DFT results

We ran DD-PBE0 on HSE06 geometries on the O self-interstitial in α-quartz SiO₂ (space group P3₂21) (q = -1, S = 1/2, approximately C1 symmetry) and found that its net unpaired spin on all oxygen atoms combined is 1.04 electrons and its net unpaired spin on all silicon atoms combined is -0.04 electrons.

We ran DD-PBE0 on HSE06 geometries on Sn on Zn's site in wurtzite ZnO (space group P63mc) (charge +1, spin 1/2, about C3v symmetry) (remark: probably depends on the cell's size) and found that its net unpaired spin on all oxygen atoms combined is 0.57 electrons, its net unpaired spin on all tin atoms combined is 0.17 electrons and its net unpaired spin on all zinc atoms combined is 0.26 electrons.

When the O self-interstitial in monoclinic ZrO₂ (space group P2₁/c) (q = +1, S = 1/2, approximately C1 symmetry) is calculated with DD-PBE0 on HSE06 geometries (remark: this charge is never the stable one), the net unpaired spin on all oxygen atoms combined is 1.03 electrons and the net unpaired spin on all zirconium atoms combined is -0.03 electrons.